Compound	Method	Surface energy σ [J/m2]
rhabdophane-type neodymium phosphate(101̄0)	r2SCAN	0.63